Simulation summary

Q: What does DFT-r2SCAN give for O vacancy with added H near the amorphous Al$_{2}$O$_{3}$/amorphous InGaZn$_{4}$O$_{7}$ interface (0.4 Å into the amorphous Al2O3 from interface 2) (remark: one site in one model; one charge is only metastable; the passivant doesn't stay bonded at the defect; a nearby site is lower; a lower state of another sort isn't counted; includes a wider rearrangement of the stack; an unsure charge correction; the same calculation in HSE06 missed its lab check)?
A: The (+3/+1) charge transition level above the VBM of amorphous InGaZn$_{4}$O$_{7}$ is 1.89 eV.

Q: What does DFT-HSE06 give for oxygen vacancy (V_O) close to the interface between amorphous HfO$_{2}$ and amorphous InGaZn$_{4}$O$_{7}$ (6.6 Å into the amorphous InGaZn4O7 from interface 2, at a site bonded to 1 Ga + 1 In + 2 Zn) (remark: one site in one model; a metastable level; the glass itself may hold the carrier; this method missed its lab check)?
A: The (+1/0) charge transition level above the VBM of amorphous InGaZn$_{4}$O$_{7}$ is 1.97 eV, the conduction band minimum of amorphous InGaZn$_{4}$O$_{7}$ minus the (+1/0) charge transition level is 0.50 eV, the (+1/0) charge transition level above the VBM of amorphous HfO$_{2}$ is 2.01 eV and the conduction band minimum of amorphous HfO$_{2}$ minus the (+1/0) charge transition level is 3.54 eV.